Simulation summary

According to r2SCAN+D3(BJ), C2F6S (P2_1/m) (under an applied pressure of 3 GPa) has a maximum first-shell bond length around fluorine of 1.565 Å and a volume change of -14.60 %.
At the HSE06 level, AlF5Mn (Immm) ((100)-plane biaxial strain: +1.6%) shows a maximum first-shell bond length around fluorine of 2.061 Å and an ε_⊥ (normal to the (100) plane) of -0.735 %.
According to r2SCAN+rVV10, F4MoN2 (P-1) (-1.6% [100] uniaxial strain) has a maximum first-shell bond length around fluorine of 2.064 Å and a mean ε_trans of 0.511 %.
According to HSE06+D3, CClF3 (Cmc21) (at 4 GPa) has a maximum first-shell bond length around fluorine of 1.332 Å and a volume change of -22.60 %.
According to HSE06+D3, F2OSe (P2_1/m) (under an applied pressure of 4 GPa) has a maximum first-shell bond length around fluorine of 1.757 Å and a volume change of -19.98 %.
According to PBEsol, CsF6GaSn (P1) (-3.6% [001] uniaxial strain, lateral dimensions fixed) has a maximum first-shell bond length around fluorine of 2.216 Å.
At the r2SCAN+rVV10 level, F2NiO2 (P-1) (-2.4% [010] uniaxial strain) shows a maximum first-shell bond length around fluorine of 1.948 Å and a mean ε_trans of 0.668 %.
At the HSE06+D3 level, FScSe (C2/m) ((001)-plane biaxial strain: +1.5%) shows a maximum first-shell bond length around fluorine of 2.189 Å and an ε_⊥ (normal to the (001) plane) of -1.396 %.
At the r2SCAN+D3(BJ) level, AuF2 (Cmce) (+1% uniaxial strain along [001]) shows a maximum first-shell bond length around fluorine of 2.088 Å and a mean ε_trans of -0.385 %.